ordered In0.5Ga0.5S0.5Se0.5, sheet, bilayer, one layer rotated by 180°, Se directly above Ga; HSE06@PBE; computed VBM–CBM gap 2.0 eV
ordered NiSi0.75Ge0.25 [No. 6]; SevenNet-l3i5 (machine-learned potential); E_f -0.5 eV atom⁻¹
cubic Mg2Si; hybrid DFT (HSE06); computed VBM–CBM gap 0.6 eV [experiment: band gap 0.77 eV (cubic)]
GaS, sheet, two layers, turned 180°, S over Ga; HSE06@PBE; computed VBM–CBM gap 2.8 eV